DFT results

Q: What does r2SCAN+rVV10 give for the etch step (*O)2SiF2 + PF3(g) → (*O)SiF3 + *OPF2 (PF3 breaking the Si-O back bond; once the site has reacted with 1 HF) on amorphous SiO₂ with a surface OH concentration of 4.1 × 10¹⁴ cm⁻² (1.45 nm² slab cell, reaction at the Si with starting bonds of 1.57 and 1.58 Å to F and 1.60 and 1.61 Å to O, of which the 1.61 Å one is cleaved) (remark: one patch of a glass that a learned potential made; one site of one small amorphous model; the surface is metastable, as it has a lower form)?
A: The computed band gap of the thin slab before the reaction step, including surface states is 6.33 eV, the computed energy gap Eg of the thin slab with its surface states at the transition state is 4.53 eV and the computed bandgap of the thin slab with surface states in the adsorbed-product configuration is 5.58 eV.

Q: What does r2SCAN+rVV10 give for the reaction SiH2Br2(g) → SiH2Br* + Br* (dissociative adsorption) at two bonded surface atoms (bare Si and bare Si) on otherwise H-passivated Si(110) surface (in-plane supercell area of 1.25 nm²) (remark: its k-points omit Γ, so the gap may be too wide)?
A: The computed thin-slab band gap including surface states before the reaction is 0.99 eV, the computed band gap Eg of the thin slab with surface states at the transition-state geometry is 1.64 eV and the computed post-reaction bandgap of the thin slab with surface states included and the products still adsorbed is 2.06 eV.

Task: estimate the HSE06-D3(BJ)//r2SCAN+rVV10 result for the etch step (*N)2(*NH)SiF + HF(g) → (*N)2SiF2···*NH2 (HF adding across the Si-N back bond (to *NH); biaxially strained by +4%) on NH₂/NH-terminated β-Si₃N₄(0001) (6.0 NH₂/nm², 6.0 NH/nm²) (simulation cell of 1.62 nm²).
Answer: computed band gap of the thin slab before the reaction step, including surface states 4.41 eV, E_HOMO − E_vac of the slab before reaction -5.15 eV, E_LUMO (slab, before reaction, vs. vacuum) -0.74 eV, computed energy gap Eg of the thin slab with its surface states at the transition state 4.65 eV and computed bandgap of the thin slab with surface states in the adsorbed-product configuration 4.53 eV